initially bare GaN(10-10), after adsorbing 1.0 HCl per nm², 0.99 nm² cell / r2SCAN+rVV10 (remark: from a provisional projection) / average ICOHP of the H-N bonds for added H coordinated to 1 N -8.63 eV / mean H-N bond order (ICOBI) for added H bonded to 1 N 0.86
aqueous conversion of [Co(OH)3(H2O)3] (octahedral, singlet) to [Co(OH)3(H2O)2] (trigonal bipyramidal, quintet), reaction balanced with liquid water / ωB97M-V/SMD//B3LYP-D4 with 12 explicit outer waters and a learned potential's vibrations (remark: not checked against measurements; unsure by about 10 kJ/mol) / standard free energy change ΔG° at 25 °C 26.0 kJ/mol
Ge adatom on Co(0001) / RPBE (remark: not checked against measurements) / energy change on adsorbing an isolated atom on the surface (negative if bound) -3.759 eV
β-ZrF4 (-111) surface, ligand transfer F* + Hacac → acac* + HF, which hands acac to a top Zr atom (originally bonded to 6 F), surface unit cell of 1.80 nm² / RPBE//r2SCAN+rVV10 (remark: not checked against measurements) / E_ads of the reactant prior to reaction (more negative = stronger binding) -0.13 eV / overall reaction energy, separated reactants to separated products 0.27 eV / energy of the adsorbed products relative to the separated reactants, before desorption 0.86 eV / product desorption energy -0.59 eV
bare Al(111), Ru atom (in C8H10O2Ru; bonded to 6 C, and to 3 Al of the surface) of the adsorbed product of the step Ru(dmbd)(CO)3 → Ru(dmbd)(CO)2* + CO* (dmbd = 2,3-dimethylbutadiene), coverage 0.91 per nm² / RPBE ΔSCF on r2SCAN+rVV10 geometries (remark: not checked against measurements; the product may have lower forms; less sure for a transition metal in a compound) / core-level Ru 3d5/2 binding-energy shift (relative to Ru bonded to 7 C in gaseous Ru(dmbd)(CO)3, after adding the adsorbate-free surface's work function) -2.23 eV
*Ru(CO) → *Ru + *CO on Ru(0001) / optB88-vdW//rev-vdW-DF2 (remark: this method puts whole depositions too far uphill) / reaction energy relative to isolated adsorbed species, without coadsorbate interactions -0.22 eV
bare (010) surface of NiSi (space group Pnma, b < a and b < c), surface Ni atom (bonded to 4 Si, and to Mo of the adsorbate; 0.1 Å above the adsorbate-free surface's top heavy atom) beside reacted Mo(CO)6 (split into C5MoO5 (on Ni and Si) and CO (on Ni)), surface coverage 0.89 nm⁻² / r2SCAN on r2SCAN+rVV10 geometries (remark: the thin slab distorts; the surface is metastable, as it has a lower form; other products may be lower) / initial-state Bader charge of Ni (no core hole) -0.48 e / Bader charge on core-ionised Ni, counting the hole's positive charge -0.08 e
amorphous InGaZnO4, O atom (bonded to 2 In and 1 Ga; 3.04 Å from the defect) at interstitial H (charge +1; as a hydroxyl; nearest metals In at 2.6 Å, Ga at 2.7 Å, Zn at 2.7 Å, Zn at 2.8 Å and Ga at 3.0 Å) / r2SCAN meta-GGA (remark: such values missed their lab check; a learned potential made the glass; the sign means little, as η is near 1) / ¹⁷O quadrupole coupling C_Q (eQV_zz/h) -3.69 MHz / ηQ 0.94
reaction HF* + O* → OH* + F* on Si-terminated tetragonal WSi2(112) / harmonic transition-state theory on RPBE//rev-vdW-DF2 (remark: the saddle is mainly another motion than the bond's breaking) / log10(k_rev/s⁻¹) at 300 °C, per site at unit coverages -4.2
H-capped (001) face of silicon with 2×1 periodicity, band of the Ge-H stretch of GeH2 bonded to two Si (4 modes per cell) at the reacting site before the step H* + H* → H2(g) (with one atom from each of two neighbouring top atoms that aren't dimerised (GeH-H and GeH-H); each site atom also has an outer H), 2.4 nm² supercell / r2SCAN+rVV10 / position of the band's lowest-lying mode in the harmonic approximation 2082 1/cm / maximum harmonic wavenumber among the band's modes 2128 1/cm / ω_harm for an E-field along the surface normal 2108 1/cm / harmonic frequency for in-plane polarization 2095 1/cm
alpha-Al2O3 in R-3c, interstitial H, net spin 0 μB at charge +1 and 1 μB at charge 0 / r2SCAN + one-dimensional multiphonon theory with HSE06 coupling (remark: one charge is never the lowest (negative U); one vibration describes it poorly; from an extrapolated curve; other routes probably dominate; such values missed their lab check badly, and real capture can be far faster) / direct multiphonon electron capture cross-section at 300 K, charge state +1 2.4e-18 cm²
4H-SiC in P6_3mc, Ni_{C}, 4H, C k site, neutral defect, directionally averaged / PBEsol (partly with r2SCAN force constants) + T-matrix and Boltzmann transport (remark: the same calculation in r2SCAN missed its lab check; rough, as it's largely extrapolated to long waves; from a small supercell, whose images affect the defect strongly) / κL at 300 K with 1 × 10²¹ defects/cm³ 35.4 W m-1 K-1